formula & space group & system & functional & result \\
\hline
BaAlC & R-3m, #166 & (01-18) surface & r²SCAN+rVV10 & specific surface energy 0.69 J m-2 \\
CaSiP$_{2}$ & I-42d, #122 & - & r²SCAN & volume 21.6 Å3/atom \\
Y$_{4}$Zr$_{3}$Ta$_{4}$C$_{8}$ & C2/m, #12 & - & r²SCAN & ΔH$_{f}$ -0.64 eV atom⁻¹ \\
Hg2CdTeSe2 & Cmc21 & - & r²SCAN+rVV10 & magnetic moment per atom 0.00 μB per atom \\
Gd$_{7}$HfV$_{7}$SiO$_{32}$ & Fmm2, #42 & (100) surface & r²SCAN & specific surface energy 0.65 J m-2 \\
Hf$_{2}$FeCo$_{5}$B$_{2}$ & P4/mbm, #127 & pair: Fe Hf & a learned potential & minimum ΔE$_{swap}$ for one atom pair (MLIP energies and geometries, no DFT relaxation) 1.23 eV; machine-learned potential energy difference, lowest competing ordering minus the given structure, in cells relaxed by that potential and not by DFT (smallest cells, or any size if clearly below that structure) 63 meV/atom \\
Dy$_{2}$Pt$_{2}$O$_{7}$ & Imma, #74 & - & r²SCAN & B$_{0}$ 212 GPa \\
Ca7Sc2O10 & C2/m & - & a search for hops corrected in HSE06 (with a learned potential, which alone relaxed some or all structures) & lowest barrier to long-range interstitial Cu migration with the HSE06 hybrid functional 3.30 eV \\
MnFe$_{3}$BTe$_{2}$Cl$_{2}$ & P3m1, #156 & - & r²SCAN & ΔH$_{f}$ -0.52 eV atom⁻¹ \\
Ba$_{2}$HfO$_{4}$ & I4/mmm, #139 & (001) surface & PBEsol & IP 3.82 eV \\
strontium scandate & Cmcm, #63 & (110) surface & r²SCAN & specific surface energy 1.11 J m-2 \\
Ba$_{6}$Mg$_{19}$Al$_{5}$ & F-43m, #216 & - & r²SCAN & magnetic moment per atom 0.13 μB per atom \\
CaIr$_{2}$GaAl & P4/nmm, #129 & (001) surface & r²SCAN+rVV10 & vacuum work function 2.95 eV \\
Nb$_{3}$VCo$_{2}$Ni$_{2}$Sn$_{4}$ & Cmm2, #35 & - & r²SCAN & magnetic moment per atom 0.16 μB per atom \\
HfMo$_{7}$ & C2/m, #12 & (130) surface & r²SCAN & specific surface energy 3.01 J m-2 \\
RuOF$_{2}$ & P6/mmm, #191 & - & r²SCAN & volume 22.0 Å3/atom \\